Computed values

formula & symmetry & system & method & calculated band gap [eV] \\
\hline
ordered In0.375Ga0.625Se & Cm & 2D form, 2 monolayers & PBE0@PBE & 2.54 \\